First-principles data

According to r2SCAN, monoclinic Ba₄CuNiF₁₂ (C2/m, No. 12) has a ΔH_f of -3.48 eV atom⁻¹.
According to PBEsol, tetragonal Fe₂RuAl₃ (P4/mmm, No. 123) (remark: doubtful: it relaxed to a cell whose proportions differ from the given one's by over 8%) has a ΔH_f of -0.44 eV atom⁻¹.